1. AuCr3 (Pm-3n, No. 223), fixed V3Au cell: r2SCAN+rVV10 (remark: doubtful) DOS spin polarization near EF -3.87 %
2. CaPd5AlGa (Cmmm): MS2 (remark: doubtful: it includes the strain energy of another functional's geometry) E_f -0.72 eV per atom